Computed values

## delta-HfN, +1.2% biaxial strain in the (001) plane
PET-OMat-S (machine-learned potential) results
strain energy per atom: 5.847 meV/atom
mean in-plane stress σ<sub>∥</sub> (positive = tensile): 6.499 GPa

## trigonal Ni<sub>2</sub>Co<sub>4</sub>Fe<sub>3</sub>Si<sub>3</sub> [#164], +2% biaxial strain in the (0001) plane
MACE-MPA-0 (machine-learned potential) results
strain energy per atom: 11.56 meV/atom
mean in-plane stress σ<sub>∥</sub> (positive = tensile): 8.019 GPa